Crystal	Symmetry	Theory	Field gradient Vzz (La) [×10²¹ V/m²]	Field gradient's asymmetry (La)	Quadrupole coupling size (La) [MHz]	Highest NQR line (La) [MHz]
La2Ni3Sb4	P-4m2	DFT (r2SCAN)	-0.64	0.53	3.20	0.666